DFT results

According to r²SCAN, fluorite-type CoSi2(331) (no spin) has a surface energy of 1.88 J m⁻².
At the r²SCAN+rVV10 level, the (01-12) surface of RbSiF5 (P-3m1) shows a surface energy of 0.20 J m⁻².
At the r²SCAN level, CoFeMn(101) (P2_1/m) shows a surface energy of 2.21 J m⁻².
According to r²SCAN, the (113) surface of HfTiSi4 (Amm2) has a surface energy of 1.61 J m⁻².
According to r²SCAN, Nb7Ni3O20(100) (Cmmm) has a surface energy of 0.77 J m⁻².
According to r²SCAN+rVV10, the (121) surface of Ba40MoCBi15O15 (Cm) (remark: perhaps lowered by a distortion) has a surface energy of 0.47 J m⁻².
At the r²SCAN level, Bi4Ca12K3Se3I3Br6(210) (Pm-3n) shows a surface energy of 0.41 J m⁻².
According to r²SCAN, Cd3Sb2O6(121) (Pbam) (remark: perhaps lowered by a distortion) has a surface energy of 0.46 J m⁻².
At the r²SCAN level, the (100) surface of ScInSiO5 (Pnma) shows a surface energy of 0.86 J m⁻².
At the r²SCAN+rVV10 level, the (001) surface of CsNi2Sb2 (I4/mmm) (no spin) shows a surface energy of 0.43 J m⁻².
According to r²SCAN, Al8B4C3(10-11) (R-3c) (remark: may be polar) has a surface energy of 1.85 J m⁻².
According to r²SCAN, GaHf2N(10-11) (P6_3/mmc) has a surface energy of 1.79 J m⁻².
At the r²SCAN level, the (0001) surface of Zr32O9N27 (P3m1) shows a surface energy of 0.03 J m⁻².
According to r²SCAN, Ga6CdMg16PbAg8S32(101) (P222) (remark: may be polar) has a surface energy of 0.60 J m⁻².
According to r²SCAN, BiSc2Sb(10-14) (R-3m) has a surface energy of 0.56 J m⁻².
According to r²SCAN, Heusler AlHfCo2(210) has a surface energy of 2.71 J m⁻².